Crystal, Space group, Case, expt., Theory, Result
Ti4AuGa2Al9, I4/mmm, (112) surface, -, r2SCAN, E_surf 1.58 J/m2
NaTlCu12Al16Th2O48, F23, -, -, r2SCAN, bulk elastic modulus 229 GPa
K2MoO4, "C2/m, no. 12", -, "density 3.105 g/cm³ (monoclinic, X-ray powder diffraction)", r2SCAN, density ρ 3.12 g cm⁻³; E_hull (compound itself excluded from the hull) -135 meV atom⁻¹; cohesive energy per atom 4.95 eV per atom
LiLa3SiS7, P63, -, -, r²SCAN+rVV10, net magnetization 0.00 μB/atom
Mg4ZnO5, "C2/c, no. 15", -, -, HSE06, calculated band gap 5.16 eV
Nb2Mo2MnBeAlSi, "Fmmm, no. 69", -, -, r2SCAN, density ρ 7.15 g cm⁻³; E_hull (compound itself excluded from the hull) 118 meV atom⁻¹; cohesive energy per atom 5.25 eV per atom; D(E_F) 0.52 per eV per atom
Tl2GeO3, "P2_1/c, no. 14", -, -, HSE06, "calculated smallest direct band-gap energy E_g,dir 3.50 eV"
CsLi3Ba4As3, P3m1, -, -, r²SCAN+rVV10, density ρ 3.86 g cm⁻³; E_hull (compound itself excluded from the hull) 23 meV atom⁻¹; cohesive energy per atom 3.11 eV per atom; D(E_F) 0.20 per eV per atom